r²SCAN+rVV10 predicts that the etch step CH3Cl(g) → CH3 (on 1 Al) + Cl (on 1 Al and 2 Ni) (CH3Cl breaking its C-Cl bond) on bare NiAl(110) (0.92 nm² cell) has a Cl-C separation at the saddle point (bond broken in the reaction) of 2.32 angstrom and a ν_imag of the transition state (lower bound) of 346 cm^-1.